DFT results

crystal & case & theory & remark & log10 k$_{fwd}$ (s⁻¹ per site, unit coverages) at 200 °C & log10 k$_{fwd}$ (s⁻¹ per site, unit coverages) at 300 °C & log10 k$_{fwd}$ (s⁻¹ per site, unit coverages) at 400 °C & log10 of the reverse rate constant in s⁻¹ at 300 °C, per site at unit coverages \\
\hline
reaction Ru(acac)2(CO)2* + O* → Ru(acac)2(CO)* + CO2* on Ru(0001) & acac: acetylacetonate & harmonic transition-state theory on rev-vdW-DF2 & this method missed its lab check on barriers; only an estimate, as no saddle converged & -0.3 & 2.0 & 3.6 & 1.4 \\
elementary step MoHO$_{2}$F* + H* → MoO$_{2}$F* + H$_{2}$* on Mo(110) & - & harmonic transition-state theory on optB88-vdW//rev-vdW-DF2 & the same calculation in rev-vdW-DF2 missed its lab check on barriers; only an estimate, as no saddle converged & -3.1 & -0.1 & 2.0 & 5.8 \\